Computed values

crystal  space group  system  method  remark  result
manganese disulfide  -  P(S) in a sheet, 1 of 24 replaced  PBEsol  -  work function 5.68 eV
cubic MoCoSi (molybdenum cobalt silicide)  F-43m  Al(Co), 1 of 8 replaced  PBEsol  -  largest spin moment on one atom 0.000 μB
rhombohedral Zr3V2C5 (zirconium vanadium carbide)  R-3m  Ti(Zr) (site 2 of 2), 1 of 12 replaced  r2SCAN  -  mean distance from the doped site to its 6 nearest neighbours 2.243 Å
hexagonal IrCo6Ni intermetallic  P-6m2  H(i)^×, calculated in a cell of 24 atoms  HSE06  doubtful: the run may have ended in a false, metastable or unconverged electronic or spin state  density of states within about 0.4 eV of the Fermi level 0.231 states/eV per atom; spin polarisation near the Fermi level -12.78 %; net spin moment of the cell 40.09 μB; largest spin moment on one atom 2.135 μB